Compound & System & Method & Mean coordination bond length ⟨Cu–C_lig⟩ [angstrom] & Cu–water bond distance (avg.) [angstrom] & Number of H-bonds donated to outer-shell waters & Number of hydrogen bonds accepted from outer-sphere water molecules \\
\hline
[Cu(CN)₂(H₂O)₂]⁻ in aqueous solution & seesaw, singlet, ligand bound by 2 C; ligand, in any protonation state: cyanide & B3LYP-D4/C-PCM with 12 explicit outer waters & 1.922 & 2.414 & 4 & 7 \\